Computed values

We ran PBE on Sr2TiSnO6 (I4/m) (+3% uniaxial strain along [001]) and found that its cell parameter a is 5.606 Å, its lattice parameter c is 8.361 Å, its density ρ is 5.534 g/cm^3, its average nearest-neighbor distance ⟨d_NN⟩ is 2.126 Å, its shortest center-to-vertex distance in the Sr coordination polyhedron is 2.643 Å and its distance from strontium to the furthest atom in its first coordination sphere is 3.143 Å.